| Compound | Symmetry | Method | Wavenumber of the lowest-lying optical phonon at the Brillouin zone centre (negative if imaginary) [cm-1] |
|---|---|---|---|
| Mg₂YCu₂Ge₂ | R3̄m | MACE-MPA-0 (machine-learned potential) | 72.17 |
| MnRuCoGa | F4̄3m | DFT (PBEsol) | 201.2 |